Crystal, Symmetry, Case, Functional, BE relative to EF [eV], BE shift [eV], Initial-state CLS [eV], Final-state part of the XPS binding energy shift [eV]
Li2BaMg2Si2, No. 166, "inner-shell 2p electrons of Si atoms, reference: silicon, in space group 227", r2SCAN meta-GGA, 97.90, -0.89, -0.66, -0.23
1T-vanadium disulfide, -, "inner-shell 2p electrons of S atoms, reference: 2H-TaS2, in space group 194", r2SCAN meta-GGA, 160.89, 0.08, 0.41, -0.34